{"compound": "In3K2O6Tl", "space_group": "C2/m, no. 12", "system": "substitutional Cd on the In site (CdIn)", "method": "r²SCAN, against HSE06's band edges", "defect's donor level, below the conduction-band bottom [eV]": 2.05, "dopant acceptor level above the valence-band top [eV]": 0.84, "defect's deepest level, from the nearer band edge [eV]": 0.84}
{"compound": "Al3GaO6", "space_group": "Pc, no. 7", "system": "F interstitial defect (F_{i})", "method": "r²SCAN, against HSE06's band edges", "defect's donor level, below the conduction-band bottom [eV]": 3.05, "defect's acceptor level, above the valence-band top [eV]": 3.21, "defect's deepest level, from the nearer band edge [eV]": 3.05}
{"compound": "CaCd3S4", "space_group": "Pm-3m, no. 221", "system": "H interstitial defect (H_{i})", "method": "a hydrogen-like model (on r²SCAN's band mass)", "remark": "a hydrogen-like estimate", "defect's donor level, below the conduction-band bottom [eV]": 0.00, "defect's deepest level, from the nearer band edge [eV]": 0.00}
{"compound": "orpiment (arsenious sulfide)", "system": "substitutional P on the S site (PS)", "method": "r²SCAN+rVV10, against HSE06's band edges", "defect's donor level, below the conduction-band bottom [eV]": 1.58, "dopant acceptor level above the valence-band top [eV]": 1.41, "defect's deepest level, from the nearer band edge [eV]": 1.31}
{"compound": "Mg2O4Zr", "space_group": "P4_122, no. 91", "system": "Cu interstitial defect (Cu_{i})", "method": "r²SCAN, against HSE06's band edges", "defect's donor level, below the conduction-band bottom [eV]": 1.02, "defect's deepest level, from the nearer band edge [eV]": 2.19}
{"compound": "Al6Mg4O12S", "space_group": "I-43m, no. 217", "system": "S vacancy defect (VS)", "method": "r²SCAN, against HSE06's band edges", "defect's donor level, below the conduction-band bottom [eV]": 2.03, "defect's deepest level, from the nearer band edge [eV]": 2.75}
{"compound": "Cu3OPSe3", "space_group": "Cm, no. 8", "system": "H interstitial defect (H_{i})", "method": "r²SCAN, against HSE06's band edges", "defect's donor level, below the conduction-band bottom [eV]": 0.83, "defect's deepest level, from the nearer band edge [eV]": 0.44, "defect's acceptor level, above the valence-band top [eV]": 0.44, "formation energy of interstitial H⁺ at the valence-band top [eV]": 1.00}
{"compound": "InLiSSe", "space_group": "Pna2_1, no. 33", "system": "substitutional P on the S site (PS)", "method": "r²SCAN+rVV10, against HSE06's band edges", "defect's donor level, below the conduction-band bottom [eV]": 2.01, "dopant acceptor level above the valence-band top [eV]": 1.42, "defect's deepest level, from the nearer band edge [eV]": 1.42}
{"compound": "LaTe2Tl", "space_group": "R-3m, no. 166", "system": "H interstitial defect (H_{i})", "method": "r²SCAN, against HSE06's band edges", "defect's donor level, below the conduction-band bottom [eV]": 1.33, "defect's acceptor level, above the valence-band top [eV]": 0.15, "defect's deepest level, from the nearer band edge [eV]": 0.15, "formation energy of interstitial H⁺ at the valence-band top, from H2 gas [eV]": 1.60}
{"compound": "double perovskite AlO6SbSr2", "system": "O vacancy defect (VO)", "method": "r²SCAN, against HSE06's band edges", "defect's donor level, below the conduction-band bottom [eV]": 1.80, "defect's deepest level, from the nearer band edge [eV]": 1.92}
{"compound": "CuBe2GaTe4", "space_group": "I-42m", "system": "interstitial H", "method": "r²SCAN+rVV10, against HSE06's band edges", "defect's donor level, below the conduction-band bottom [eV]": 1.08, "defect's acceptor level, above the valence-band top [eV]": 0.52, "defect's deepest level, from the nearer band edge [eV]": 0.52, "formation energy of interstitial H⁺ at the valence-band top [eV]": 1.54}
{"compound": "Mo3Nb4O14Rb4", "space_group": "P-6, no. 174", "system": "H interstitial defect (H_{i})", "method": "r²SCAN, against HSE06's band edges", "defect's donor level, below the conduction-band bottom [eV]": 1.31, "defect's acceptor level, above the valence-band top [eV]": 0.56, "defect's deepest level, from the nearer band edge [eV]": 0.56, "formation energy of interstitial H⁺ at the valence-band top [eV]": 2.01}
{"compound": "MoO6Sc2", "space_group": "P4_2/mnm, no. 136", "system": "Cu interstitial defect (Cu_{i})", "method": "r²SCAN, against HSE06's band edges", "defect's donor level, below the conduction-band bottom [eV]": 0.59, "defect's deepest level, from the nearer band edge [eV]": 0.87}
{"compound": "Cl6RuZn2", "space_group": "C2/m, no. 12", "system": "H interstitial defect (H_{i})", "method": "r²SCAN+rVV10, against HSE06's band edges", "defect's donor level, below the conduction-band bottom [eV]": 2.57, "defect's acceptor level, above the valence-band top [eV]": 1.87, "defect's deepest level, from the nearer band edge [eV]": 1.77, "formation energy of interstitial H⁺ at the valence-band top [eV]": 0.96}
{"compound": "B2AsP", "space_group": "P-4m2", "system": "interstitial H", "method": "r²SCAN, against HSE06's band edges", "defect's donor level, below the conduction-band bottom [eV]": 1.01, "defect's deepest level, from the nearer band edge [eV]": 0.60, "defect's acceptor level, above the valence-band top [eV]": 1.38, "formation energy of interstitial H⁺ at the valence-band top [eV]": 2.39}
{"compound": "dizinc titanate", "space_group": "Imma, no. 74", "system": "H interstitial defect (H_{i})", "method": "r²SCAN, against HSE06's band edges", "defect's donor level, below the conduction-band bottom [eV]": 0.37, "defect's deepest level, from the nearer band edge [eV]": 0.37, "formation energy of interstitial H⁺ at the valence-band top, from H2 gas [eV]": -1.19}
{"compound": "SrCuZnGaS4", "space_group": "P31", "system": "P on S's site", "method": "r²SCAN, against HSE06's band edges", "defect's donor level, below the conduction-band bottom [eV]": 2.60, "defect's acceptor level, above the valence-band top [eV]": 1.05, "defect's deepest level, from the nearer band edge [eV]": 1.05, "peak energy of the acceptor's emission [eV]": 1.56, "defect's classical barrier to capture [eV]": 2.36}
{"compound": "beryllium silicon nitride", "space_group": "Pmc2_1, no. 26", "system": "Cu interstitial defect (Cu_{i})", "method": "r²SCAN, against HSE06's band edges", "defect's donor level, below the conduction-band bottom [eV]": 1.29, "defect's acceptor level, above the valence-band top [eV]": 5.45, "defect's deepest level, from the nearer band edge [eV]": 1.29}
{"compound": "AlCu2InSe4", "space_group": "I-4, no. 82", "system": "H interstitial defect (H_{i})", "method": "r²SCAN, against HSE06's band edges", "defect's donor level, below the conduction-band bottom [eV]": 0.47, "defect's deepest level, from the nearer band edge [eV]": 0.47, "defect's acceptor level, above the valence-band top [eV]": 1.00, "formation energy of interstitial H⁺ at the valence-band top [eV]": 0.99}
{"compound": "As2Te3", "space_group": "P21/c", "system": "interstitial H", "method": "r²SCAN+rVV10, against HSE06's band edges", "defect's donor level, below the conduction-band bottom [eV]": 0.67, "defect's acceptor level, above the valence-band top [eV]": 0.43, "defect's deepest level, from the nearer band edge [eV]": 0.43, "formation energy of interstitial H⁺ at the valence-band top [eV]": 1.00}
{"compound": "CdI6In2Mg", "space_group": "P2_1/m, no. 11", "system": "H interstitial defect (H_{i})", "method": "r²SCAN+rVV10, against HSE06's band edges", "defect's donor level, below the conduction-band bottom [eV]": 1.09, "defect's acceptor level, above the valence-band top [eV]": 1.28, "defect's deepest level, from the nearer band edge [eV]": 1.09, "formation energy of interstitial H⁺ at the valence-band top [eV]": 0.59}
{"compound": "Ca3GeO", "space_group": "Pnma, no. 62", "system": "H interstitial defect (H_{i})", "method": "r²SCAN, against HSE06's band edges", "defect's donor level, below the conduction-band bottom [eV]": 0.10, "defect's deepest level, from the nearer band edge [eV]": 0.10, "defect's acceptor level, above the valence-band top [eV]": 0.58, "formation energy of interstitial H⁺ at the valence-band top [eV]": 0.91}
{"compound": "LuO4Y", "space_group": "Cm, no. 8", "system": "H interstitial defect (H_{i})", "method": "r²SCAN, against HSE06's band edges", "defect's donor level, below the conduction-band bottom [eV]": 3.70, "defect's deepest level, from the nearer band edge [eV]": 2.15, "defect's acceptor level, above the valence-band top [eV]": 2.15, "formation energy of interstitial H⁺ at the valence-band top [eV]": -1.27}
{"compound": "Al2O7Si2", "space_group": "C2/c, no. 15", "system": "Cu interstitial defect (Cu_{i})", "method": "r²SCAN, against HSE06's band edges", "defect's donor level, below the conduction-band bottom [eV]": 1.88, "defect's acceptor level, above the valence-band top [eV]": 5.31, "defect's deepest level, from the nearer band edge [eV]": 1.88}